Simulation summary

When SnGe2Se3 (P3m1) is calculated with DFT (PBE), the calculated E_gap is 0.2 eV.
When LiRh2As (Fm-3m) is calculated with r2SCAN+rVV10, the density of states within about 0.2 eV of the Fermi energy is 0.509 states/eV per atom and the mean carrier speed at the Fermi energy is 3.035 10⁵ m/s.
When the (11-20) surface of K4ZnP2 (R-3m) (8.5 Å film) is calculated with r2SCAN meta-GGA, the surface energy is 0.4 J/m².
We ran PBE0 on ordered GaP0.5Sb0.5 (C2) and found that its calculated E_gap is 1.3 eV.
We ran PBE+D3(BJ) on a (110) slab of Ba2S3 (I4_1md) (4.3 Å film) (remark: doubtful: it includes the strain energy of another functional's geometry) and found that its surface energy is 0.5 J/m².
When Mo substituting for W in NbWS4 (P-6m2) (1 in 4) is calculated with PBE+D3(BJ), the a-axis lattice constant is 3.224 angstrom, the lattice parameter c is 11.98 angstrom, the ⟨d⟩ from the doped site to its 6 NNs is 2.421 angstrom and the atomic volume change ΔΩ/Ω_0 is -0.044 %.
When Ru7Ir3 (P3m1) is calculated with MACE-MPA-0 (machine-learned potential), the E_f is 0.0 eV per atom.
When Ge substituting for Al (site 1 of 5) in GaAl5N3P3 (Cm) (1 in 15) is calculated with DFT (PBE), the substitution energy is 3.0 eV.
We ran HSE06@PBE on MgIn2HfO6 (P-3m1) and found that its calculated smallest direct gap is 2.981 eV.
We ran HSE06@PBE on Sn2GeSiO8 (Cmmm) and found that its calculated largest eigenvalue gap in the neighborhood of the Fermi level is 3.285 eV and its calculated occupied-unoccupied gap is 3.285 eV.
We ran r2SCAN+rVV10 on Pb substituting for Bi in GeBiSbSe4 (R3m) (1 in 4) and found that its calculated largest eigenvalue gap in the neighborhood of the Fermi level is 0.377 eV and its calculated occupied-unoccupied gap is 0.000 eV.
When a (001) slab of rock-salt ScN (Fm-3m) (11.3 Å film) is calculated with r2SCAN meta-GGA, the calculated E_gap is 0.4 eV. Experiment gives bulk ScN (Fm-3m) a band gap of 0.9 eV.
When Y4As2S3 (P-6m2) is calculated with DFT-LDA, the G_Hill is 33.09 GPa, the VRH-averaged elastic modulus E is 86.30 GPa, the C11 is 121.5 GPa, the C12 is 65.59 GPa, the C13 is 36.95 GPa and the C33 is 138.6 GPa.
We ran PET-OMAD-S (machine-learned potential) on β-Ge3N4 (P63/m) and found that its bulk elastic modulus is 184 GPa. Measurements on it find a bulk modulus of 218 GPa (β).
We ran PET-OMat-S (machine-learned potential) on a neutral Mn-on-Co antisite in Nb2MnCoSb2 (R3m) (24-atom cell, from the pure elements) and found that its defect formation energy is 0.4 eV.
When a (010) slab of ordered W0.5Mo0.5 (Cmmm) (4.4 Å film) is calculated with RPBE, the density of states within about 0.2 eV of the Fermi energy is 0.992 states/eV per atom.
When a neutral Ge vacancy (site 1 of 4) in Si3CGe2 (P3m1) (36-atom cell) is calculated with r2SCAN meta-GGA, the net μ_spin per cell is 0.000 μ_B and the maximum site-projected spin moment is 0.000 μ_B.
When Hf4AgZnAl2Ga4 (P-1) is calculated with DFT (PBEsol), the density of states within about 0.4 eV of the Fermi energy is 0.514 states/eV per atom and the excess enthalpy over a mechanical mixture of C2/m Hf4AgZnAl6 and C2/m Hf4AgZnGa6 is -7.156 meV/atom.
When an atomically thin sheet of α-SnO (3 layers) is calculated with WC, the electron affinity (EA) is 3.8 eV. In experiments on SnO (P4/nmm), the electron affinity is 3.8 eV (printed film about 4 nm thick, UPS).
When a (100) slab of ordered Ga0.5Al0.5P (P-4m2) (9.7 Å film) is calculated with DFT (PBE), the surface energy is 0.8 J/m².
When a (110) slab of ordered Sn0.5Ge0.5 (F-43m) (8.6 Å film, hydrogen-capped) is calculated with DFT (PBEsol), the calculated smallest direct gap is 0.767 eV.
We ran DFT (PBEsol) on Pb substituting for Al in LiAlS2 (P3m1) (1 in 9) and found that its substitution energy is 2.0 eV.
We ran DFT (PBE) on Ga4AlAs3Sb2 (Cm) and found that its a-axis lattice constant is 13.91 angstrom, its lattice parameter b is 4.199 angstrom, its lattice parameter c is 10.27 angstrom, its crystal density is 4.927 g/cm³, its average distance from each atom to its closest neighbor is 2.526 angstrom and its lattice angle β of the conventional cell is 119.6 degrees.
We ran DFT (PBEsol) on a (110) slab of Ti2HfCN2 (I4/mmm) (4.4 Å film) and found that its density of states within about 0.2 eV of the Fermi energy is 0.460 states/eV per atom.